DFT results

- HfZrWC$_{2}$ in R3m: PBEsol DOS near E$_{F}$ (about ±0.2 eV) 0.327 states/eV per atom, G$_{VRH}$ 126.9 GPa, VRH-averaged elastic modulus E 321.8 GPa, C11 393.0 GPa, C12 122.4 GPa, C13 154.9 GPa
- BN in Fmm2, +2% biaxial strain parallel to (010): r²SCAN+rVV10 maximum distance from B to its first-shell neighbors 1.473 Å, strain perpendicular to the (010) plane 0.205 %
- β-Ta$_{2}$H: RPA@r²SCAN formation energy -0.14 eV atom⁻¹ [measured: Ta2H (phase not stated): formation enthalpy -32.6 kJ/mol (single crystal, 298 K)]
- CsBiIn$_{2}$Br$_{6}$ in R3: HSE06 (remark: without LO-TO splitting) highest optical phonon frequency at Γ 149 1/cm
- Al$_{3}$InSe$_{4}$ in Pm$\bar{3}$m, under uniaxial strain of +1.6% in the [110] direction: HSE06 (remark: doubtful) DOS near E$_{F}$ (about ±0.2 eV) 0.349 states/eV per atom
- SrNb$_{2}$Si$_{2}$C in P4/mmm: MACE-MPA-0 (machine-learned potential) bulk modulus B$_{0}$ 119 GPa
- Ba$_{2}$LaTaO$_{6}$ in R$\bar{3}$, -3% biaxial strain parallel to (0001): PET-OMat-S (machine-learned potential) atomic volume 16.2 Å^3/atom
- MgScCuZn in F$\bar{4}$3m: HSE06 bulk modulus B$_{0}$ 73 GPa
- BeCd$_{2}$Te$_{3}$ in P3m1: PBEsol atomic volume 30.0 Å^3/atom
- ZrSn$_{3}$SSe$_{7}$ in P3m1: HSE06+D3(BJ) calculated smallest valence-to-conduction band gap at the same k-point 1.475 eV, m$_{h}$* (harmonic average over directions) 0.408 m_0
- ZnSc$_{2}$In in Pmmm: HSE12s atomic volume 20.7 Å^3/atom
- CuNiO$_{2}$ in C2/m: r2SCAN (remark: doubtful) lattice parameter a 5.423 Å, lattice constant b 2.820 Å, unit cell dimension c 5.569 Å, ρ$_{calc}$ 6.716 g/cm³, average nearest-neighbor distance ⟨d$_{NN}$⟩ 1.985 Å, cell angle beta (conventional cell) 116.4 °
- K$_{2}$BiO$_{3}$F in I4mm: SevenNet-0 (machine-learned potential) C44 16.50 GPa, ν$_{VRH}$ 0.266, speed of sound (longitudinal, polycrystalline) 4.062 km/s, S-wave velocity of the polycrystalline material 2.295 km/s, Debye temperature from elastic constants 290.6 K
- Cs$_{5}$HBr$_{3}$F in Cm: DD-RSH-CAM+SOC calculated band-gap energy 5.96 eV
- Nb$_{4}$InAlC$_{2}$ in P$\bar{6}$m2: r2SCAN ρ$_{calc}$ 7.351 g/cm³, average nearest-neighbor distance ⟨d$_{NN}$⟩ 2.378 Å, lattice parameter a 3.140 Å, unit cell dimension c 14.22 Å, average of the 12 shortest interatomic distances from the Al site 3.005 Å
- BaSrMgAs$_{2}$ in Cmc2$_{1}$, external pressure of 2 GPa: r2SCAN (remark: without LO-TO splitting) highest optical phonon frequency at Γ 284 1/cm
- Mn$_{2}$FeRu in Pmm2, external pressure of 4 GPa: HSE06 lowest Γ-point phonon frequency excluding acoustic modes (imaginary reported as negative) 88.61 1/cm
- NaTaN$_{2}$ in R$\bar{3}$m, external pressure of 5 GPa: SCAN atomic volume 11.4 Å^3/atom
- TiRhSi in P6$_{3}$/mmc: PBEsol lowest Γ-point phonon frequency excluding acoustic modes (imaginary reported as negative) 108.5 1/cm, basal-plane ρ$_{e}$-ph at 300 K 41.68 μΩ cm, c-axis ρ$_{e}$-ph at 300 K 12.35 μΩ cm, electron-phonon coupling parameter 0.638, electron mean free path at 300 K 3.683 nm
- VMo in Cmmm: r2SCAN ρ$_{calc}$ 8.438 g/cm³, average nearest-neighbor distance ⟨d$_{NN}$⟩ 2.612 Å, lattice parameter a 3.075 Å, lattice constant b 4.451 Å, unit cell dimension c 4.224 Å, average of the 12 shortest interatomic distances from the Mo site 2.795 Å
- RuNi$_{2}$Cu in P$\bar{6}$m2: HSE06 (remark: without LO-TO splitting) highest optical phonon frequency at Γ 269 1/cm
- ZrRhAu$_{2}$ in P4/mmm: LDA formation energy -0.50 eV atom⁻¹
- K$_{2}$LiP in R3m: HSEsol lowest Γ-point phonon frequency excluding acoustic modes (imaginary reported as negative) 115.1 1/cm
- In2GaN3 in P-3m1, at 5 GPa: PBEsol calculated band-gap energy 0.56 eV